DFT results

* Si on C's site near the interface of SiO2 on 4H-SiC(11-20), 6.8 Å into the 4H-SiC from interface 1, at a site bonded to 4 Si: TASK (remark: one site in one model; shallow levels aren't counted) stable charge with the Fermi level at the VBM of 4H-SiC 1 e, stable charge with the Fermi level at the CBM of 4H-SiC 0.00 e